Calculated properties

- the gas-phase dissociation SnCl(NH2)3 → SnCl(NH2)2 + NH2: B2GP-PLYP-D3(BJ)//ωB97X-D3(BJ) (remark: not checked against measurements) D_0 3.04 eV
- hydroxylated α-Al2O3(0001), with 15.3 bridging OH per nm², reaction O-H* + O-Co(C5H5)* → (O)2Co* + CpH (later ligand exchange; following O-H* + CoCp2 → O-Co(C5H5)* + CpH; the grafted Co is bonded to one O and two OH of the surface), 1.37 nm² cell: RPBE//r2SCAN+rVV10 (remark: not checked against measurements; the reference surface isn't in its lowest form; the surface rearranged as it relaxed) product desorption energy 0.87 eV
- C at a subsurface interstitial site of Rh(111), 1.8 C atoms/nm², most stable site up to 2.15 Å deep: rev-vdW-DF2 height h of C above the top atoms of the bare surface -0.89 angstrom, distance between C and the closest Rh atom 1.97 angstrom, QTAIM charge of C -0.48 e
- hydrogenated amorphous silicon carbon nitride (SiCN:H) with 21 at.% H (model composition Si46N32C26H28), one Ne atom: PBE0-D3(BJ) on r2SCAN+rVV10 geometries (remark: not checked against measurements; the glass is a bond-switching model; in some cells the top is approximate, as no saddle converged, or counted from a lower form of the glass) median diffusion barrier over 5 cells (highest point on the lowest-barrier path through the glass, relative to the lowest-energy site) 1.05 eV
- clean NiAl(110) surface, C atom (bonded to H and 2 C; one of 4 alike) of intact adsorbed MgCp2, coverage 1.08 per nm²: r2SCAN+rVV10 (remark: partly dissociated, with a bond stretched by over 18%) length of the C–H bond 1.08 angstrom, C-C bond length (min) 1.40 angstrom, maximum C–C bond length 1.45 angstrom, height z (z = 0 at the top heavy atom of the adsorbate-free surface) 2.4 angstrom
- amorphous In-Ga-Zn oxide (In:Ga:Zn = 5:1:3), In atom (bonded to 6 O at 2.13 to 2.47 Å), defect-free, quenched sample 4: r²SCAN (remark: such values missed their lab check, which had only other elements; a learned potential made the glass) ¹¹⁵In quadrupolar coupling constant C_Q 228 MHz, quadrupolar asymmetry 0.45
- layered hexagonal GaN doped with 16.7 cat% Sc, held flat, clamped to the wurtzite phase's (0001) plane at +1% biaxial strain, one quasi-random Ga40Sc8N48 cell: r²SCAN (remark: not checked against measurements) film energy relative to the wurtzite-type film 396.3 meV per formula unit
- the gas-phase dissociation Mo(allyl)(CO) → Mo(allyl) + CO: CCSD(T)//ωB97X-D3(BJ) (remark: not checked against measurements; some of this molecule's thresholds have a large triples correction; a ground state's spin is unsure) D_0 1.61 eV
- the reaction Nb(CH3)3Cl* → Nb(CH3)3* + Cl* on Si-terminated NbSi2(10-12): harmonic transition-state theory on rev-vdW-DF2 (remark: this method missed its lab check on barriers; the surface itself rearranges; the barrier may be far too high, as the path may not begin at the reactant's lowest pose) log10 of the reverse rate constant in s⁻¹ at 300 °C, per site at unit coverages 4.0
- the gas-phase reaction Ta(OH) → Ta + OH: a collision-limit estimate on ωB97M-V//PBE0-D3(BJ) (remark: not checked against measurements; spin-orbit coupling is treated only roughly) log10 of the upper-bound first-order rate constant (s⁻¹) in the high-pressure limit at 200 °C -33.5, log10 of the upper-bound first-order rate constant (s⁻¹) in the high-pressure limit at 300 °C -24.9, log10 of the upper-bound first-order rate constant (s⁻¹) in the high-pressure limit at 400 °C -18.8
- the second transition state in the aqueous cleavage of the Si-Si bond of SiH2(OH)-Si(GeH3)3 (a cluster model of SiGe) by F⁻, 3 further explicit waters, etchant at 1 mol/L, associative path; at this point: Si-Si breaks: B3LYP-D4/C-PCM d(Si–Si) for the bond to the leaving group 3.160 angstrom, magnitude of the imaginary frequency ν‡ 31 cm⁻¹
- a-InGaZnO (In:Ga:Zn = 1:4:1), O atom (bonded to 2 Ga and 1 Zn; to 3 Ga and 1 Zn without the defect; 3.44 Å from the defect) at interstitial H (charge -1; as a hydroxyl; nearest metals Ga at 2.4 Å, Ga at 2.5 Å, In at 2.6 Å, Ga at 2.7 Å and In at 2.9 Å): LAK on r2SCAN geometries (remark: such values missed their lab check; a learned potential made the glass; metals trap two of the electrons, and in HSE06 such forms are almost never as stable as charge +1; includes a lasting rearrangement of the glass) ¹⁷O NMR quadrupolar coupling parameter C_Q 5.02 MHz
- polar o-HfO2 with 6.25% of the cations replaced by Er and 1.56% of the O sites left vacant as compensation, (111) film at -2% biaxial strain, one quasi-random Hf30Er2O63 cell, single domain, axis 1 the long one and 3 along the polarization as counted from fluorite: r2SCAN+rVV10 clamped-ion term e33^(0) 0.59 C/m2, internal-strain term of e33 -2.22 C/m2, clamped-ion C33 468 GPa
- β-Si3N4(0001) with 6.0 F and 6.0 NH per nm², F atom (bonded to Si of the surface) of reacted F2 (split into F (on N) and F (on Si)), coverage 0.67 per nm²: HSE06 ΔSCF on r2SCAN+rVV10 geometries (remark: not checked against measurements; other products may be lower) F 1s core-level shift with respect to F bound to another F in gaseous F2 -5.36 eV
- B3 aluminium arsenide, substitutional Si on the Al site: HSE (remark: a further charge may be stable; this method missed its lab check) maximum stable charge state, q_max 1 e, lowest stable charge state 0.00 e
- the gas-phase dissociative electron attachment e⁻ + MoCpCl(CO) → MoCpCl⁻ + CO: ωB97M-V//ωB97X-D3(BJ) (remark: not checked against measurements) thermochemical reaction threshold ΔE(0 K) 0.34 eV